Calculations on Ba2NiSb2 (space group C2/m) with r2SCAN+rVV10 yield a free-carrier plasma energy without interband screening of 1.92 eV, a minimum unscreened plasma energy over polarizations of 0.76 eV, a lowest plasmon excitation energy of 10.79 eV, a solar absorptance of an opaque sample of 61 %, a visible transmittance T_vis at a film thickness of 10 nm of 45 % and an energy width ΔE of the hyperbolic window of 0.38 eV.